Simulation summary

- A-lanthanum oxide, oxygen monovacancy complexed with yttrium replacing lanthanum, charge -1, spin 1/2, on the O site with 6 La at a mean 2.73 Å, about C1 symmetry, nucleus: La with 7 O at 2.31 to 2.77 Å, 3.96 Å from the atom with the most spin: r²SCAN on HSE06 geometries (remark: this charge is never the stable one; the defect's images may have set the spin's place; the isotropic part lacks core polarization) ¹³⁹La Fermi contact hyperfine coupling 12.9 MHz, anisotropic ¹³⁹La hyperfine coupling constant b (A∥ = a + 2b) 0.23 MHz
- interstitial O near the interface of Al2O3 on Ga-terminated GaAs(001), 2.4 Å into the GaAs from interface 2, the lower cation-terminated (001) face of GaAs against Al2O3, bonded to 1 As + 1 Ga at charge 0, bonded to 4 Ga at charge -2: r²SCAN (remark: one site in one model; shallow levels aren't counted) equilibrium defect charge state across the full band gap of GaAs 0.00 e
- cubic indium oxide, cobalt replacing indium, on the In site with 6 O neighbours at a mean 2.18 Å, net spin 3 μB at charge +1 and 4 μB at charge 0, in a metastable form at charge +1: r²SCAN (remark: the spin is unsure; a lower electronic state was found; this method missed its lab check) (+/0) donor level above the valence band 0.59 eV, donor ionization energy (+/0) 1.08 eV
- orthorhombic TiSi2 (titanium disilicide) in Cmcm, oxygen interstitial: GGA-PBEsol (remark: not checked against measurements) formation energy relative to the most stable O site in the extreme Ti-rich limit, where a native defect has zero formation energy 0.90 eV, formation energy relative to the most stable O site in the extreme Si-rich limit, where a native defect has zero formation energy 1.01 eV, formation energy relative to the most stable O site, at the midpoint of the chemical potential range 0.27 eV
- monoclinic hafnium oxide, yttrium replacing hafnium complexed with scandium replacing hafnium, charge -1, spin 1/2, about C1 symmetry, nucleus: O with 3 Hf at 2.04 to 2.18 Å, 2.7 Å from the atom with the most spin: r²SCAN on HSE06 geometries (remark: this charge is never the stable one) Voronoi atomic spin population ρ 0.065 electrons
- bcc Mo Σ3(110) twist GB with Ag solute, substituting for Mo, 2.37 solute atoms per nm²: r²SCAN shortest Ag–Mo interatomic distance 2.72 Å, QTAIM (Bader) atomic charge of the Ag solute -0.65 e, Δδ_n (normal expansion, relative to clean GB) 0.00 Å
- diamond cubic silicon in Fd-3m, substitutional indium atom complexed with a substitutional indium atom, net spin 0 μB at charge 0 and 1 μB at charge -1: HISS (remark: such values missed their lab check) E_em for electron capture at q = 0 (vertical, if radiative) 0.25 eV, vertical absorption energy for exciting an electron from the defect at charge -1 to the conduction band 0.68 eV, vertical emission energy for radiative capture of a hole by the defect in charge state -1 0.74 eV, vertical optical ionization energy, hole to the valence band, initial charge state 0 1.17 eV
- cubic AlPt in P2_13, free-standing 0.73 nm thick (100) film, 6 atomic layers, both faces Al/Pt-terminated and cut 0.92 Å above the next Al/Pt layer, with 4.2 H atoms/nm² adsorbed in an ordered layer on the top face, 300 K, current along the less conductive in-plane <100> axis: r²SCAN (remark: not checked against measurements) ballistic electrical conductance per unit width with a rigid -0.2 eV shift of the Fermi level 3.20 G₀/nm, ballistic electrical conductance per unit width with a rigid -0.1 eV shift of the Fermi level 2.89 G₀/nm, ballistic electrical conductance per unit width with a rigid +0.1 eV shift of the Fermi level 4.12 G₀/nm, ballistic electrical conductance per unit width with a rigid +0.2 eV shift of the Fermi level 4.54 G₀/nm
- a free-standing (0001) film of 7 cation layers cut from α (corundum, R-3c) Al2O3, indexed on a 4.8 × 4.8 × 13.0 Å cell, 2×2 cell, bare, doped with 1 La for Al per 78 Å² cell, dopants in the second cation layer: r²SCAN+rVV10 (remark: not checked against measurements) average bond-vector change from doping in cation layer 1, counting from the doped side 0.37 Å, average bond-vector change from doping in cation layer 2, counting from the doped side 0.32 Å, average bond-vector change from doping in cation layer 3, counting from the doped side 0.06 Å, average bond-vector change from doping in cation layer 4, counting from the doped side 0.02 Å, average bond-vector change from doping in cation layer 5, counting from the doped side 0.00 Å, average bond-vector change from doping in cation layer 6, counting from the doped side 0.00 Å
- amorphous In-Ga oxide (In:Ga = 1:1), In atom (bonded to 5 O; 3.31 Å from the defect) at interstitial H (charge -1; as H on metal; nearest metals Ga at 1.5 Å, Ga at 1.7 Å, Ga at 2.9 Å, In at 3.0 Å and In at 3.3 Å): r²SCAN (remark: not checked against measurements; a learned potential made the glass; usually not the lowest form at this charge; without the cell's charged background, about 0.2 eV higher per unit of positive charge; with the core hole its sign may differ) initial-state indium 1s core-electron binding energy minus its mean value in the film without defects 0.06 eV, defect-induced initial-state shift in the In 1s binding energy of the same atom 0.16 eV
- an extra In atom in amorphous Ni55W45, relaxed from the largest voids, mean over sites: RPBE on r²SCAN geometries (remark: the same calculation in r2SCAN missed its lab check; a learned potential made the glass; other atoms move most in some hops; some hops end in hardly any well; single hops understate the barrier to diffusion) activation energy of the lowest-barrier elementary jump 2.04 eV
- alpha-Al2O3 in R-3c, N on O's site next to Zn on Al's site, charge -1, spin 1/2, about C1 symmetry, nucleus: O with 4 Al at 1.85 to 1.99 Å, 2.63 Å from the atom with the most spin: r²SCAN on HSE06 geometries (remark: in a test radical the isotropic part was over 25% off the all-electron value) Fermi contact hyperfine coupling a_iso of ¹⁷O -13.3 MHz, ¹⁷O dipolar hyperfine coupling T (A∥ = a_iso + 2T) -6.60 MHz
- amorphous gallium zinc oxide with an atomic Ga:Zn ratio of 1:5, Zn atom (bonded to 4 O; to 3 O without the defect; 3.34 Å from the defect) at interstitial H (charge +1; as a hydroxyl; nearest metals Zn at 2.4 Å, Zn at 2.4 Å, Zn at 2.5 Å, Zn at 2.5 Å and Zn at 2.7 Å): LAK on r²SCAN geometries (remark: such values missed their lab check; a learned potential made the glass; the sign means little, as η is near 1) ⁶⁷Zn quadrupolar coupling constant C_Q -35.4 MHz
- reaction H2O* → OH* + H* on Si-terminated IrSi(011) (axes b < a < c) precovered with 5.1 OH per nm², 1.57 nm² cell: rev-vdW-DF2 (remark: this method missed its lab check on clean surfaces' barriers; it binds differently on the clean surface) change in transition-state energy from the clean surface, with both energies relative to the gas 0.83 eV
- amorphous In-Ga-Zn oxide (In:Ga:Zn = 3:1:1), In atom (bonded to 6 O; 3.42 Å from the defect) at an O vacancy (charge +2; the missing O was bonded to 1 In, 1 Ga and 1 Zn; nearest metals In at 2.1 Å, Ga at 2.1 Å, Zn at 2.4 Å, In at 3.2 Å and Ga at 3.3 Å): LAK on r²SCAN geometries (remark: such values missed their lab check, which had only other elements; a learned potential made the glass; the sign means little, as η is near 1) ¹¹⁵In C_Q 140 MHz
- single W adatom on the W/Al(111) surface alloy with 25% W in the top layer: RPBE (remark: the same calculation in r2SCAN+rVV10 missed its lab check on metal adatoms; the adatom is partly embedded, or the surface buckles under it; the added element's arrangement is assumed) adsorption energy relative to the free atom (negative = bound) -5.217 eV